Calculated properties

## K7LiPb8O12 (space group R3)
G₀W₀@r2SCAN (with r2SCAN's spin-orbit coupling added) results
computed lowest direct G₀W₀ quasiparticle gap including SOC: 2.56 eV
computed energy difference between the lowest direct and fundamental quasiparticle gaps (G₀W₀ including spin–orbit coupling): 0.02 eV

## Y6Si3N10 (space group R-3c)
r2SCAN results
net magnetic moment μ: 0.00 μB per atom

## (110) BaK2SiTe4 surface (space group I-42m)
r2SCAN+rVV10 results
remark: may be polar
surface formation energy: 0.61 J m⁻²

## Au2LaCsSb2 (space group P63/mmc)
r2SCAN results
ΔE_f: -0.88 eV atom⁻¹

## Co2IrPt2 (space group R-3m), (0001) surface, slab: large
r2SCAN results
DFT-r2SCAN adsorption energy of atomic oxygen: 2.36 eV

## Nb5S6F6 (space group C2/c)
r2SCAN+rVV10 results
crystal density: 4.30 g/cm³
signed distance to the hull of all other phases (positive above): 99 meV/atom
cohesion energy: 5.49 eV atom⁻¹
density of states at the Fermi energy: 0.38 per eV per atom

## Ir2Ti4N3 (space group P-3m1)
r2SCAN results
ΔE_f: -1.46 eV atom⁻¹

## TlInB2O6 (space group R32)
HSE06 results
cell volume per atom: 10.9 Å3/atom

## Pt2Ti4C3 (space group P4/mmm)
r2SCAN results
crystal density: 9.40 g/cm³
signed distance to the hull of all other phases (positive above): 66 meV/atom
cohesion energy: 6.79 eV atom⁻¹
density of states at the Fermi energy: 0.33 per eV per atom

## HfBa3O5 (space group P4/ncc)
r2SCAN results
net magnetic moment μ: 0.00 μB per atom

## zircon (ZrSiO4)
r2SCAN results
crystal density: 4.63 g/cm³
cohesion energy: 7.04 eV atom⁻¹
measured: density = 4.68 g/cm³ (zircon, theoretical density)

## AlLuS3 (space group P-3m1)
r2SCAN+rVV10 results
ΔE_f: -1.71 eV atom⁻¹

## HfSiTe (space group P4/nmm)
r2SCAN+D4 results
interlayer sliding barrier: 6.39 meV Å⁻²
interlayer slip barrier (harder-to-shear interface if there are two): 6.39 meV Å⁻²

## Tl2S (space group P63/mmc)
r2SCAN results
modulus of rigidity (G): 7 GPa
Young's modulus: 19 GPa

## VTa7Ni4O24 (space group P1)
r2SCAN+U results
highest magnetic moment on any atom: 1.71 μ_B
spontaneous magnetization: 0.00 T
magnetic energy difference ΔE = E_other − E_FM (lowest-energy other order): -3 meV per magnetic atom

## TaSiAs (space group P4/nmm)
r2SCAN+rVV10 results
crystal density: 9.84 g/cm³
signed distance to the hull of all other phases (positive above): -50 meV/atom
cohesion energy: 5.98 eV atom⁻¹
density of states at the Fermi energy: 0.24 per eV per atom

## Li3In5O9 (space group Cm)
r2SCAN results
ΔE_f: -1.86 eV atom⁻¹

## (0001) Pt29Mn11 surface (space group R-3m)
r2SCAN results
work function: 4.97 eV

## W4TiC5 (space group R-3m)
r2SCAN results
bulk modulus B: 371 GPa

## Ag4Tl5LiS10 (space group I-4), temperature: 300, doping: 20
scattering in proportion to the density of states in r2SCAN with spin-orbit coupling results
Seebeck coefficient α with DOS-proportional scattering at an n-type carrier density of 10²⁰ cm⁻³ and 300 K: 4 μV K⁻¹
S (p = 10²⁰ cm⁻³, T = 300 K, τ⁻¹ ∝ DOS): 70 μV K⁻¹

## InBe7Zn7CuS16 (space group R3m)
r2SCAN results
crystal density: 3.59 g/cm³
signed distance to the hull of all other phases (positive above): 68 meV/atom
cohesion energy: 3.80 eV atom⁻¹

## Cu4YLa (space group Immm)
r2SCAN results
ΔE_f: -0.21 eV atom⁻¹

## In2IrLi (space group Fm-3m)
r2SCAN results
net magnetic moment μ: 0.00 μB per atom

## Zr2O2N (space group P-3m1)
r2SCAN results
ΔE_f: -2.79 eV atom⁻¹